Calculated properties

According to revTPSS, Rh4Ga13 (space group C2/m, No. 12) has a formation energy of -0.42 eV/atom. According to r2SCAN+rVV10, NaSbSe2 (space group R-3m) has a formation energy of -0.73 eV/atom.